First-principles data

crystal & system & theory & remark & log10(r$_{net}$ / s⁻¹) per site at 150 °C, competing reactions neglected & log10(r$_{net}$ / s⁻¹) per site at 250 °C, competing reactions neglected & log10(r$_{net}$ / s⁻¹) per site at 350 °C, competing reactions neglected \\
\hline
amorphous SiO$_2$ surface with an OH density of 4.1 nm⁻² & reaction O-H* + Ru(cymene)(chd) → O-Ru(cymene)(chd·H)* (Ru(cymene)(chd) = (1,3-cyclohexadiene)(p-cymene)ruthenium) at a full inhibitor layer of (dimethylamino)trimethylsilane (bound by SiMe3(NMe2) + H* → SiC3H9* + C2H7N; 2.8 per nm²), less one molecule per cell,, lateral cell area 1.45 nm², under 10 Pa of gas & transition-state theory on r²SCAN+rVV10 & not checked against measurements; an unconfirmed saddle; one patch of a glass that a learned potential made; the product can fall back, so it assumes a further step that takes 1 s; the slab has a lower form; with estimated vibrations & -16.1 & -16.1 & -16.2 \\